DFT results

- Co(CO)3(NO) on Al/Co-terminated CoAl(110) with 4.4 preadsorbed CO per nm², 0.91 nm² cell: rev-vdW-DF2 shortest bond from adsorbate N to surface Al 2.39 Å, longest Co-C bond length within the adsorbate 1.89 Å, longest C-O bond length within the adsorbate 1.25 Å, Co-N bond length within the adsorbate 1.84 Å, N-O bond length within the adsorbate 1.28 Å
- Al(N(CH3)2)3Cl adsorbed on Al/Cu-terminated η2-CuAl(001) (axes b < c < a): rev-vdW-DF2 shortest bond from adsorbate N to surface Al 2.04 Å, longest Al-N bond length within the adsorbate 1.98 Å, longest C-N bond length within the adsorbate 1.50 Å, Al-Cl bond length within the adsorbate 2.18 Å